Formula	Symmetry	System	Functional	Remark	¹⁷O nuclear quadrupole coupling e²Qq/h [MHz]	EFG asymmetry parameter η
monoclinic HfO2	P21/c	Ti on Hf's site next to interstitial Li, charge -1, spin 1, about C1 symmetry, nucleus: O with 3 Hf at 2.09 to 2.18 Å and 1 Ti at 2.19 Å, 2.19 Å from the atom with the most spin	HSE06	the sign means little, as η is near 1	-0.45	0.94